| Formula | Symmetry | Theory | Computed VBM–CBM gap [eV] |
|---|---|---|---|
| ThPdAg | I4/mmm, tetragonal | DFT-PBE | 0.00 |